Calculated properties

CsK₃H₄ (cesium potassium hydride) in I4/mmm, ε_biax = +1.6% in the (001) plane
functional: r2SCAN meta-GGA
remark: without LO-TO splitting
highest-frequency Γ mode without LO–TO splitting: 709 cm⁻¹

PtCd in P4/nmm
functional: r2SCAN meta-GGA
remark: doubtful
⟨v_F⟩: 7.287 10⁵ m/s

ScHfSnN (scandium hafnium tin nitride) in P6₃mc
functional: HSE06 hybrid DFT
remark: doubtful: it includes the strain energy of another functional's geometry
E_form: -1.24 eV per atom

BaAg₂MoS₄ (barium silver molybdenum sulfide) in I222
functional: r2SCAN meta-GGA
remark: not the ground state
maximum local spin moment: 1.284 Bohr magnetons

CaNb2Pt2 in I4/mmm
functional: PET-OMat-S (machine-learned potential)
lowest zone-center optical phonon frequency (negative if imaginary): 77.13 cm⁻¹

half-Heusler ZrRhSb
functional: r2SCAN meta-GGA
E_form: -1.14 eV per atom

intermetallic TaPt₃ in Pm-3m
functional: DFT (PBEsol)
remark: without LO-TO splitting
highest-frequency Γ mode without LO–TO splitting: 161 cm⁻¹

Li₄ZrS₄ (lithium zirconium sulfide) in I-42m
functional: DFT (PBEsol)
theoretical bandgap: 2.81 eV